First-principles data

[HSE06 ΔSCF on r2SCAN+rVV10 geometries] α-cristobalite SiO2(101) with 4.9 single silanols per nm², Br atom (in BBr2; bonded to B; one of 2 alike) of the adsorbed product of the step O-H* + BBr3 → O-BBr2* + HBr, coverage 0.61 per nm² (remark: not checked against measurements; the product may have lower forms): chemical shift ΔEb of the bromine 3d5/2 binding energy relative to bromine bonded to boron in BBr3 vapour = -0.86 eV